Calculated properties

An ordered monolayer of the alkyne C10H18 (R-C≡CH → RCC* + ½ H2, R = octyl) on bare Pt(111) was studied in r²SCAN+rVV10 on rev-vdW-DF2 geometries (remark: not checked against measurements; a small difference, which magnifies errors), where its ΔE per added molecule (3.75 → 4.28 molecules/nm², ΔE < 0 favorable) equals -1.3 eV and its ΔE per added molecule (4.28 → 5.00 molecules/nm², ΔE < 0 favorable) equals -2.6 eV.
An ordered monolayer of the sulfonic acid C4H10O3S (R-SO3H → RSO3* + H*, R = butyl, H* on a surface anion) on bare rutile SnO2(110) was studied in BEEF-vdW on rev-vdW-DF2 geometries (remark: not checked against measurements; sensitive to the slab's thickness; a small difference, which magnifies errors), where its ΔE per added molecule (2.33 → 3.11 molecules/nm², ΔE < 0 favorable) equals -1.6 eV.
An ordered monolayer of the thiol C2H6S (R-SH → RS* + H*, R = ethyl, H* on a surface anion) on bare GaN(10-10) was studied in BEEF-vdW on rev-vdW-DF2 geometries (remark: not checked against measurements; a small difference, which magnifies errors), where its ΔE per added molecule (2.43 → 3.04 molecules/nm², ΔE < 0 favorable) equals -2.6 eV and its ΔE per added molecule (3.04 → 4.06 molecules/nm², ΔE < 0 favorable) equals -2.4 eV.
An ordered monolayer of the alkyne C20H38 (R-C≡CH → RCC* + ½ H2, R = octadecyl) on bare Co(0001) surface was studied in rev-vdW-DF2 (remark: not checked against measurements; a small difference, which magnifies errors), where its ΔE per added molecule (3.81 → 4.76 molecules/nm², ΔE < 0 favorable) equals -3.5 eV and its ΔE per added molecule (4.76 → 5.44 molecules/nm², ΔE < 0 favorable) equals -2.3 eV.
Within BEEF-vdW on rev-vdW-DF2 geometries, an ordered monolayer of the silanetriol C6H7F9O3Si (O-H* + R-Si(OH)3 → O-Si(OH)2R* + H2O, R = 1H,1H,2H,2H-perfluorohexyl) on 4H-SiC(0001), with one OH on each top Si atom (remark: not checked against measurements; on the hexagonally stacked one of this polytype's two terraces; the silanes aren't cross-linked; a small difference, which magnifies errors) is found to have a ΔE per added molecule (2.44 → 3.05 molecules/nm², ΔE < 0 favorable) of -0.7 eV and a ΔE per added molecule (3.05 → 3.49 molecules/nm², ΔE < 0 favorable) of -0.1 eV.
Within BEEF-vdW on rev-vdW-DF2 geometries, an ordered monolayer of the phosphonic acid C6H7O3P (R-PO(OH)2 → RPO3H* + ½ H2, R = phenyl) on bare Rh(111) surface (remark: not checked against measurements; a small difference, which magnifies errors) is found to have a ΔE per added molecule (3.22 → 4.02 molecules/nm², ΔE < 0 favorable) of -1.5 eV and a ΔE per added molecule (4.02 → 4.60 molecules/nm², ΔE < 0 favorable) of 1.0 eV.
Within r²SCAN+rVV10 on rev-vdW-DF2 geometries, an ordered monolayer of the carboxylic acid C13H26O2 (R-COOH → RCOO* + H*, R = dodecyl, H* on a surface anion) on unpassivated (10-10) face of wurtzite ZnO (remark: not checked against measurements; a small difference, which magnifies errors) is found to have a ΔE per added molecule (2.98 → 3.98 molecules/nm², ΔE < 0 favorable) of -2.4 eV and a ΔE per added molecule (3.98 → 4.47 molecules/nm², ΔE < 0 favorable) of -2.3 eV.
An ordered monolayer of C6H6O (R-OH → RO* + ½ H2, R = phenyl) on bare Ir(111) was studied in r²SCAN+rVV10 on rev-vdW-DF2 geometries (remark: not checked against measurements; a thicker slab probably binds a little more strongly; a small difference, which magnifies errors; at one density or more, a ring has leant over, and binds through its carbons), where its ΔE per added molecule (3.93 → 4.49 molecules/nm², ΔE < 0 favorable) equals 4.5 eV.
Within BEEF-vdW on rev-vdW-DF2 geometries, an ordered monolayer of the alcohol C8H18O (R-OH → RO* + ½ H2, R = octyl) on bare Ni(111) surface (remark: not checked against measurements; a small difference, which magnifies errors) is found to have a ΔE per added molecule (3.85 → 4.81 molecules/nm², ΔE < 0 favorable) of -0.7 eV and a ΔE per added molecule (4.81 → 5.50 molecules/nm², ΔE < 0 favorable) of 1.0 eV.
Within BEEF-vdW on rev-vdW-DF2 geometries, an ordered monolayer of the thiol C6H6S (R-SH → RS* + H*, R = phenyl, H* on a surface anion) on bare tetragonal SrTiO3(001), SrO-ended (remark: not checked against measurements; a small difference, which magnifies errors) is found to have a ΔE per added molecule (2.20 → 3.30 molecules/nm², ΔE < 0 favorable) of -0.8 eV.
Within rev-vdW-DF2, an ordered monolayer of the phosphonic acid C11H26NO3P (R-PO(OH)2 → RPO3H* + H*, R = 11-aminoundecyl, H* on a surface anion) on clean AlN(10-10) (remark: not checked against measurements; a small difference, which magnifies errors; at one density or more, protons moved, so the layer isn't quite the equation's product) is found to have a ΔE per added molecule (2.59 → 3.24 molecules/nm², ΔE < 0 favorable) of -7.7 eV.
An ordered monolayer of the thiol C6H6S (R-SH → RS* + ½ H2, R = phenyl) on bare Nb(110) was studied in optB88-vdW on rev-vdW-DF2 geometries (remark: not checked against measurements; a small difference, which magnifies errors; at one density or more, a ring has leant over, and binds through its carbons), where its ΔE per added molecule (3.72 → 4.34 molecules/nm², ΔE < 0 favorable) equals -2.4 eV.
An ordered monolayer of the carboxylic acid C12H22O2 (R-COOH → RCOO* + ½ H2, R = undec-10-enyl) on bare W(110) was studied in rev-vdW-DF2 (remark: not checked against measurements; a small difference, which magnifies errors; at one density or more, a carboxylate has bent over, and binds through its carbon too), where its ΔE per added molecule (3.54 → 4.04 molecules/nm², ΔE < 0 favorable) equals -2.1 eV and its ΔE per added molecule (4.04 → 4.72 molecules/nm², ΔE < 0 favorable) equals -3.3 eV.
Within r²SCAN+rVV10 on rev-vdW-DF2 geometries, an ordered monolayer of the phosphonic acid C18H39O3P (R-PO(OH)2 → RPO3H* + H*, R = octadecyl, H* on a surface anion) on unpassivated (010) face of β-Ga$_2$O$_3$ (remark: not checked against measurements; the uncoated surface has a lower, rebuilt form; a small difference, which magnifies errors; at one density or more, protons moved, so the layer isn't quite the equation's product; at one density or more, includes a rearrangement of the surface) is found to have a ΔE per added molecule (1.46 → 2.91 molecules/nm², ΔE < 0 favorable) of -5.3 eV and a ΔE per added molecule (2.91 → 4.37 molecules/nm², ΔE < 0 favorable) of -3.8 eV.
An ordered monolayer of the carboxylic acid C9H18O2 (R-COOH → RCOO* + ½ H2, R = octyl) on bare θ-TaN(0001), ending in Ta was studied in optB88-vdW on rev-vdW-DF2 geometries (remark: not checked against measurements; the uncoated surface has a lower, rebuilt form; a small difference, which magnifies errors; at one density or more, a carboxylate has bent over, and binds through its carbon too), where its ΔE per added molecule (3.84 → 4.48 molecules/nm², ΔE < 0 favorable) equals -3.5 eV and its ΔE per added molecule (4.48 → 5.38 molecules/nm², ΔE < 0 favorable) equals -2.3 eV.
An ordered monolayer of the silanetriol C4H12O3Si (O-H* + R-Si(OH)3 → O-Si(OH)2R* + H2O, R = butyl) on hydroxylated monoclinic HfO$_2$(-111) with 2.3 terminal and 2.3 bridging OH per nm² was studied in optB88-vdW on rev-vdW-DF2 geometries (remark: not checked against measurements; the silanes aren't cross-linked; a small difference, which magnifies errors; at one density or more, protons moved, so the layer isn't quite the equation's product; at one density or more, includes a rearrangement of the surface), where its ΔE per added molecule (2.29 → 4.58 molecules/nm², ΔE < 0 favorable) equals -1.2 eV.
Within rev-vdW-DF2, an ordered monolayer of the carboxylic acid C9H18O2 (R-COOH → RCOO* + H*, R = octyl, H* on a surface anion) on bare rutile TiO2(110) (remark: not checked against measurements; sensitive to the slab's thickness; a small difference, which magnifies errors; at one density or more, not every molecule is bonded to the surface; at one density or more, protons moved, so the layer isn't quite the equation's product) is found to have a ΔE per added molecule (3.49 → 5.23 molecules/nm², ΔE < 0 favorable) of -1.4 eV.
Within rev-vdW-DF2, an ordered monolayer of the carboxylic acid C13H26O2 (R-COOH → RCOO* + ½ H2, R = dodecyl) on clean TiC(100) (remark: not checked against measurements; a small difference, which magnifies errors) is found to have a ΔE per added molecule (3.57 → 4.29 molecules/nm², ΔE < 0 favorable) of -2.1 eV and a ΔE per added molecule (4.29 → 5.36 molecules/nm², ΔE < 0 favorable) of -1.4 eV.
Within rev-vdW-DF2, an ordered monolayer of the thiol C6H6S (R-SH → RS* + ½ H2, R = phenyl) on bare NiAl(110) (remark: not checked against measurements; a small difference, which magnifies errors) is found to have a ΔE per added molecule (3.46 → 4.33 molecules/nm², ΔE < 0 favorable) of -1.3 eV.
An ordered monolayer of the amine C6H7N (R-NH2 → RNH2*, R = phenyl) on bare Ta(110) surface was studied in rev-vdW-DF2 (remark: not checked against measurements; a small difference, which magnifies errors; at one density or more, not every molecule is bonded to the surface; at one density or more, a ring has leant over, and binds through its carbons), where its ΔE per added molecule (3.72 → 4.35 molecules/nm², ΔE < 0 favorable) equals -1.5 eV and its ΔE per added molecule (4.35 → 5.21 molecules/nm², ΔE < 0 favorable) equals 3.6 eV.
An ordered monolayer of the thiol C6H6S (R-SH → RS* + ½ H2, R = phenyl) on bare Re(0001) surface was studied in rev-vdW-DF2 (remark: not checked against measurements; a small difference, which magnifies errors), where its ΔE per added molecule (4.36 → 5.08 molecules/nm², ΔE < 0 favorable) equals -2.1 eV.
An ordered monolayer of the amine C4H11N (R-NH2 → RNH2*, R = butyl) on bare MgO(100) was studied in rev-vdW-DF2 (remark: not checked against measurements; a small difference, which magnifies errors), where its ΔE per added molecule (3.25 → 3.79 molecules/nm², ΔE < 0 favorable) equals -0.1 eV and its ΔE per added molecule (3.79 → 4.55 molecules/nm², ΔE < 0 favorable) equals -1.2 eV.
An ordered monolayer of the thiol C18H38S (R-SH → RS* + ½ H2, R = octadecyl) on bare Ru(0001) surface was studied in optB88-vdW on rev-vdW-DF2 geometries (remark: not checked against measurements; a small difference, which magnifies errors), where its ΔE per added molecule (3.97 → 4.54 molecules/nm², ΔE < 0 favorable) equals -4.1 eV and its ΔE per added molecule (4.54 → 5.29 molecules/nm², ΔE < 0 favorable) equals -3.0 eV.
An ordered monolayer of the phosphonic acid C4H11O3P (R-PO(OH)2 → RPO3* + H2, R = butyl) on bare Cu(111) was studied in optB88-vdW on rev-vdW-DF2 geometries (remark: not checked against measurements; a small difference, which magnifies errors; at one density or more, the molecules pull a cation off the surface, and may etch it), where its ΔE per added molecule (4.55 → 5.21 molecules/nm², ΔE < 0 favorable) equals 0.1 eV.